At the r2SCAN+rVV10 level, TlScZrSe₅ [No. 63] shows a shear elastic modulus of 19 GPa and a Young's modulus of 50 GPa.
According to r2SCAN+rVV10, Cd₃O₂S [No. 9] has a cell volume per atom of 18.5 Å^3/atom.
At the r2SCAN+rVV10 level, Rb₂TiTe₂Se [No. 2] shows a formation enthalpy of -1.21 eV/atom.
According to RPBE, NbW₄ [No. 12] has an oxygen adsorption energy calculated with the RPBE functional of -1.80 eV and a RPBE-calculated ΔE_ads(O) − ΔE_ads(CO) of 0.11 eV.
According to PBEsol, Ba₁₅PbHf₁₆O₄₈ [No. 8] has a formation enthalpy of -3.37 eV/atom.
At the HSE06+D3 level, Rb2SnTeSe2 [C2/m] shows a calculated bandgap of 2.23 eV.
According to r2SCAN, Pb₂HfZrO₆ [No. 8] has a mass per unit volume of 8.93 g cm⁻³, an energy relative to competing phases of 33 meV atom⁻¹ and a cohesive energy (E_coh) of 6.20 eV/atom.
According to r2SCAN, a (301) slab of VAu₄ [No. 87] has a surface energy of 1.20 J m⁻².